First-principles data

Formula; Symmetry; Theory; Temperature coefficient of resistivity at 300 K [% per K]; Volume resistivity at 77 K [μΩ-cm]; Resistivity of a 8 nm nanowire along the most favorable of the three axes at 300 K [μΩ-cm]; Current-weighted MFP at 300 K [nm]; Drude lifetime τ_D at T = 300 K [fs]; Electronic heat conductivity λ_e at 300 K by the Wiedemann–Franz–Lorenz law [W m⁻¹ K⁻¹]
TbNiGe3; No. 65; DFT (r2SCAN); 0.35; 5.3; 36; 8.1; 9.8; 25
Sc2Rh5SiB2; No. 127; DFT (r2SCAN); 0.37; 4.5; 16; 10; 17; 27
Co2Al2Si; No. 164; DFT (r2SCAN); 0.40; 1.0; 20; 9.3; 16; 62
YNiP; No. 194; DFT (r2SCAN); 0.38; 3.5; 39; 6.3; 13; 27
CaZn2Al2; No. 139; DFT (r2SCAN); 0.38; 1.1; 21; 15; 14; 85
LaRuSi; No. 129; DFT (r2SCAN); 0.36; 9.9; 55; 3.1; 7.3; 14
CsRu2As2; No. 139; DFT (r2SCAN); 0.36; 5.4; 35; 6.7; 16; 23
Cu3Ag; No. 123; DFT (r2SCAN); 0.35; 0.43; 10; 33; 27; 300
Nb3Te4; P63/m; DFT (r2SCAN); 0.35; 90; 170; 1.3; 3.9; 1.6
Sc2ZrN3; Immm; DFT (r2SCAN); 0.51; 0.42; 22; 13; 14; 66
C40 TaSi2; No. 180; PBEsol + spin-orbit coupling; 0.40; 3.7; 36; 7.7; 12; 22
epsilon-HfH2; I4/mmm; DFT (r2SCAN); 0.39; 2.6; 36; 15; 22; 54
Tb4PtGa12; No. 229; DFT (r2SCAN); 0.35; 4.9; 60; 11; 14; 27
PdAuBi2; P-3m1; PBEsol + spin-orbit coupling; 0.34; 4.4; 31; 7.6; 8.5; 37
Y2Ir2Cu; No. 71; PBEsol + spin-orbit coupling; 0.35; 9.0; 60; 3.9; 8.6; 16
C15 ZrMo2; No. 227; DFT (r2SCAN); 0.37; 1.7; 29; 10; 15; 56
HfAuGa; No. 187; PBEsol + spin-orbit coupling; 0.35; 9.5; 85; 10; 15; 15
TmPtAl; No. 62; DFT (r2SCAN); 0.36; 5.1; 37; 8.0; 12; 27
ErOs2Si2; No. 139; DFT (r2SCAN); 0.37; 3.1; 24; 6.9; 11; 40
Mg2RhAu; P4/mmm; DFT (r2SCAN); 0.36; 1.1; 21; 29; 28; 120
Ca2Pd2In; No. 15; DFT (r2SCAN); 0.35; 3.9; 40; 18; 28; 37
MgZrRh4Zn2; No. 123; DFT (r2SCAN); 0.36; 1.5; 16; 15; 23; 80
ErGa6; P4/nbm; DFT (r2SCAN); 0.34; 5.5; 37; 10; 8.3; 28
Pd5HgAs; P4/mmm; DFT (r2SCAN); 0.35; 1.7; 25; 16; 21; 79